r2SCAN+rVV10 gives the (001) surface of Bi2O(SeO3)(SeO4) (P-1) a semilocal ionization energy of 8.88 eV and a semilocal electron affinity χ = E_vac − EC of 5.51 eV.
r2SCAN+rVV10 gives the (110) half-Heusler ScRhTe surface a semilocal ionization energy of 3.66 eV and a semilocal electron affinity χ = E_vac − EC of 2.80 eV.
r2SCAN+rVV10 gives the (0001) surface of La6WO12 (R-3) (against: Si) a semilocal ionization energy of 5.77 eV and a semilocal electron affinity χ = E_vac − EC of 2.22 eV.
r2SCAN meta-GGA gives the (001) CsKLi4Se2S surface (P4/nmm) a semilocal ionization energy of 1.71 eV and a semilocal electron affinity χ = E_vac − EC of -1.24 eV.
r2SCAN+rVV10 gives the (001) RbGaAl2As2Te2 surface (I-4m2) a semilocal ionization energy of 1.29 eV and a semilocal electron affinity χ = E_vac − EC of -0.08 eV.
r2SCAN meta-GGA predicts that the (001) surface of rubidium lithium oxide (RbLiO) (Pnma) has a semilocal ionization energy of 1.95 eV and a semilocal electron affinity χ = E_vac − EC of -1.01 eV.
r2SCAN+rVV10 gives the (0001) GaPHCl surface (P-3m1) a semilocal ionization energy of 7.80 eV and a semilocal electron affinity χ = E_vac − EC of 5.59 eV.
r2SCAN+rVV10 predicts that the (10-1) Ac4Ga2PN5 surface (C2/c) has a semilocal ionization energy of 3.22 eV and a semilocal electron affinity χ = E_vac − EC of 1.87 eV.
r2SCAN+rVV10 predicts that the (0001) surface of silver hafnium chloride (Ag2HfCl6) (P-31m) has a semilocal ionization energy of 7.18 eV and a semilocal electron affinity χ = E_vac − EC of 4.18 eV.
r2SCAN meta-GGA predicts that the (0001) surface of aluminium sulfide (Al2S3) (R-3c) has a semilocal ionization energy of 7.40 eV and a semilocal electron affinity χ = E_vac − EC of 4.52 eV.
r2SCAN+rVV10 gives the (010) GaVI2Br surface (Cmcm) (against: Si) a semilocal ionization energy of 4.58 eV and a semilocal electron affinity χ = E_vac − EC of 3.13 eV.
r2SCAN+rVV10 predicts that the (001) Ge11Se20F4 surface (P-4) has a semilocal ionization energy of 7.41 eV and a semilocal electron affinity χ = E_vac − EC of 5.48 eV.
r2SCAN+rVV10 gives the (110) surface of ZnGaIO6 (P42nm) (atoms: as cut) a semilocal ionization energy of 8.74 eV and a semilocal electron affinity χ = E_vac − EC of 7.36 eV.
r2SCAN+rVV10 predicts that the (001) surface of Rb4SrLa2HfO8 (Cmce) has a semilocal ionization energy of 1.45 eV and a semilocal electron affinity χ = E_vac − EC of -2.28 eV.
r2SCAN+rVV10 gives the (001) SiAsSe surface (Pnna) (against: water) a semilocal ionization energy of 5.72 eV and a semilocal electron affinity χ = E_vac − EC of 3.55 eV.
r2SCAN meta-GGA gives the (100) Ba2ZnO2F2 surface (Cmce) a semilocal ionization energy of 2.26 eV and a semilocal electron affinity χ = E_vac − EC of 0.24 eV.